Computed values

## α-cristobalite SiO2(101) with 4.9 single silanols per nm², reaction O-H* + ZrCl4 → O-ZrCl3* + HCl (first ligand exchange), 1.63 nm² cell
r2SCAN+rVV10 results
length of the new Zr-O bond in the product: 1.96 Å